Calculated properties

DFT (r2SCAN) predicts that La₅NiPb₃ (P6₃/mcm, hexagonal) has a calculated energy gap of 0.00 eV.
r²SCAN+rVV10 predicts that C₇H₇NO₄S (P2₁/c, monoclinic) has a calculated energy gap of 3.04 eV.